Simulation summary

1. RbFeS2 (Immm, No. 71): r2SCAN mean spins with what they induce (Fe) 4.06 μB
2. monoclinic FeAsO4: r²SCAN+U mean spins with what they induce (Fe) 5 μB
3. Cs2ReCl5F (I4mm, No. 107): r²SCAN+rVV10 mean spins with what they induce (Re) 3 μB
4. RbNaCoI4 (P21/m): r²SCAN+U+rVV10 mean spins with what they induce (Co) 3 μB